At the r2SCAN+rVV10 level, the band of the O-H stretch of weakly hydrogen-bonded OH bonded to Si (3 modes per cell) at the reacting site after the step O-SiMe3* + SiCl4 → O-SiCl3* + SiMe3Cl (earlier: SiMe3(NMe2) binds at O-H and loses NMe2 as HNMe2) on hydroxylated (101) face of α-cristobalite SiO2 with 4.9 OH nm⁻² present as single silanols (1.6 nm² cell) (remark: the product may have lower forms) shows a ⟨d⟩ of the stretching bonds of 0.964 Å, a Cartesian spring constant between the bonded atoms along the internuclear axis of 48.8 eV/Å² and a d(H···Cl/O) of 2.44 Å.

At the rev-vdW-DF2 level, the band of the antisymmetric C-H stretch of CH3 bonded to N (the higher in wavenumber of 2 such; 10 modes per cell) at the reacting site after the step Hf(NMe2)4 → Hf(NMe2)3* + NMe2* on adsorbate-free Al(111) (1.1 nm² cell) (remark: the product may have lower forms) shows a ⟨d⟩ of the stretching bonds of 1.105 Å.

At the rev-vdW-DF2 level, the band of the S-C stretch of CH2 bonded to C and S (one mode per cell) at the reacting site after the step OH* + EtSH → SEt* + H2O on hydroxylated m-HfO2(-111) with 2.3 terminal and 2.3 bridging OH groups per nm² (1.3 nm² cell) (remark: the product may have lower forms) shows a ⟨d⟩ of the stretching bonds of 1.839 Å.

According to rev-vdW-DF2, the band of the La-O stretch of OH bonded to two La and Mo (mixed with the antisymmetric La-O stretch of O bonded to three La and Mo; one mode per cell) at the reacting site after the step O-H* + MoO2Cl2 → O-MoO2Cl* + HCl on hydroxylated (0001) face of La2O3 in the hexagonal phase with an areal density of 10.0 OH per nm² (1.2 nm² cell) (remark: one of several forms of this termination; the product may have lower forms) has a ⟨d⟩ of the stretching bonds of 2.620 Å.

At the GGA-PBEsol level, the band of the antisymmetric N-H stretch of NH2 bonded to Si (the lower in wavenumber of 2 such; one mode per cell) at the reacting site after the step N-H* + SiMe3(NMe2) → N-SiMe3* + HNMe2 on amorphous Si3N4 surface carrying 4.3 × 10¹⁴ NH2/cm² and 4.3 × 10¹⁴ NH/cm² (1.2 nm² cell) (remark: one small patch, and a learned potential made the glass; the product may have lower forms) shows a ⟨d⟩ of the stretching bonds of 1.025 Å.

At the rev-vdW-DF2 level, the band of the Si-H stretch of SiH bonded to four Si (one mode per cell) at the reacting site before the step H* + H* → H2(g) (at an adatom and the nearest rest atom (Si-H and Ge-H)) on otherwise clean Si(111)-2×2 with adatoms (1.5 nm² cell) shows a ⟨d⟩ of the stretching bonds of 1.510 Å.

According to rev-vdW-DF2, the band of the C-H stretch of CH3 bonded to N (mixed with the antisymmetric C-H stretch of CH3 bonded to N; the 2nd highest in wavenumber of 3 such; one mode per cell) at the reacting site after the step O-H* + Hf(NMe2)4 → O-Hf(NMe2)3* + HNMe2 on OH/H-terminated AlN(10-10) (one OH on each surface Al, one H on each surface N) (0.9 nm² cell) (remark: the product may have lower forms) has a ⟨d⟩ of the stretching bonds of 1.111 Å.

At the GGA-PBEsol level, the band of the C-H stretch of CH3 bonded to two Mo and Pt (the 3rd highest in wavenumber of 3 such; one mode per cell) at the reacting site after the step Pt(MeCp)Me3 → Pt(MeCp)Me2* + Me* on bare Mo(110) (1.1 nm² cell) (remark: other bonds also changed, which the equation doesn't show; the product may have lower forms) shows a ⟨d⟩ of the stretching bonds of 1.202 Å.

According to rev-vdW-DF2, the band of the antisymmetric C-H stretch of CH3 bonded to Pt (6 modes per cell) at the reacting site after the step Pt(MeCp)Me3 → C9H15Pt* + H* (Pt(MeCp)Me3 dissociates at a C-H bond of the ring's methyl) on adsorbate-free Ir(111) (1.0 nm² cell) (remark: the product may have lower forms) has a ⟨d⟩ of the stretching bonds of 1.100 Å.

At the r2SCAN+rVV10 level, the band of the antisymmetric Sn-C stretch of CH3 bonded to Sn (2 modes per cell) at the reacting site before the step O-SnMe3* + H2O → O-SnMe2(OH)* + CH4 (earlier: SnMe4 binds at O-H and loses Me as CH4) on a-InGaZnO4 surface at a coverage of 6.9 OH/nm² (1.2 nm² cell) (remark: one small patch, and a learned potential made the glass) shows a ⟨d⟩ of the stretching bonds of 2.143 Å and a Cartesian spring constant between the bonded atoms along the internuclear axis of 10.8 eV/Å².

According to rev-vdW-DF2, the band of the W-Cl stretch of Cl bonded to W (one mode per cell) at the reacting site after the step WCl4* → WCl3* + Cl* (earlier: WCl5 dissociates at its bond to Cl) on adsorbate-free Ru(0001) (1.0 nm² cell) (remark: the product may have lower forms) has a ⟨d⟩ of the stretching bonds of 2.323 Å.

According to GGA-PBEsol, the band of the Hf-O stretch of O bonded to Hf and three In (mixed with the symmetric In-O stretch of O bonded to Hf and three In; one mode per cell) at the reacting site after the step O-H* + HfCl4 → O-HfCl3* + HCl on hydroxylated cubic bixbyite In2O3(111) at a bridging OH coverage of 3.4 per nm² (1.8 nm² cell) (remark: the product may have lower forms) has a ⟨d⟩ of the stretching bonds of 1.944 Å.

According to GGA-PBEsol, the band of the Mo-Cl stretch of Cl bonded to Mo and Ti (mixed with the motion of the slab's own bonds; 2 modes per cell) at the reacting site after the step MoO2Cl2 → MoO2Cl* + Cl* on adsorbate-free TiN(100) (1.2 nm² cell) (remark: the product may have lower forms) has a ⟨d⟩ of the stretching bonds of 2.380 Å.

At the rev-vdW-DF2 level, the band of the C-H stretch of CH3 bonded to N (3 modes per cell) at the reacting site after the step C-H* + Hf(NMe2)4 → C-Hf(NMe2)3* + HNMe2 on diamond(111), with one H on each top C atom (0.9 nm² cell) (remark: the product may have lower forms) shows a ⟨d⟩ of the stretching bonds of 1.099 Å.

According to rev-vdW-DF2, the band of the antisymmetric C-H stretch of CH2 bonded to C and N (the lower in wavenumber of 2 such; one mode per cell) at the reacting site after the step Hf(NEtMe)4 → Hf(NEtMe)3* + NEtMe* on p(2×2) asymmetric-dimer phase of bare Ge(100) (1.3 nm² cell) (remark: the product may have lower forms) has a ⟨d⟩ of the stretching bonds of 1.112 Å.